Simulation summary

r2SCAN+rVV10 run on cubic Cs3SbTe4 (I-43m) finished: net magnetic moment = 0.00 μB per atom
r2SCAN run on rhombohedral Mg2Nb3W5 (R-3m) finished: volume = 17.0 Å³ per atom
r2SCAN run on triclinic Cr2InSi (P1) finished: formation energy = 0.00 eV per atom
r2SCAN+U run on cubic Cs3Fe3Os4O16 (P-43m) finished: shear modulus = 18 GPa, Young's modulus = 46 GPa
HSE06 run on tetragonal TiRuO4 (I4_1md) finished: theoretical least direct gap = 1.83 eV
r2SCAN run on orthorhombic MoIrAl3 (Pnma) (remark: the magnetic order is undecided) finished: largest atomic moment = 0.39 μB, magnetisation = 0.00 T, size of the spin polarisation at Fermi level = 0.00 %, lead of parallel spins over the best other order = -3 meV per magnetic atom
r2SCAN run on Cu2AuGe (Pmmn) finished: volume = 14.2 Å³ per atom
r2SCAN run on trigonal NaFe3Zr2O9 (P-3c1) finished: shear modulus = 71 GPa, Young's modulus = 188 GPa
r2SCAN+rVV10 run on monoclinic KNaHgSn (P2_1/m) finished: formation energy = -0.28 eV per atom
r2SCAN+rVV10 run on Pt2O2(SeO3) (P21/m) finished: formation energy = -0.62 eV per atom
r2SCAN+U run on monoclinic Co2GeO5 (C2/m) finished: formation energy = -1.30 eV per atom
r2SCAN run on orthorhombic Zn2ZrO4 (Pbca) finished: formation energy = -2.43 eV per atom
r2SCAN run on tetragonal Mo5As4 (I4/m) finished: formation energy = -0.32 eV per atom
r2SCAN+rVV10 run on monoclinic Cs2Ag2HgZnAs2 (C2/m) finished: density = 5.78 g/cm³, cohesive energy = 2.37 eV/atom
r2SCAN+rVV10 run on cubic MnS2 (manganese disulfide) (Fd-3m) finished: bulk modulus = 54 GPa [expt.: MnS2 (hauerite, Pa-3): bulk modulus = 76 GPa (static compression)]
r2SCAN run on orthorhombic FeCoNi4 (Pmmm) finished: bulk modulus = 216 GPa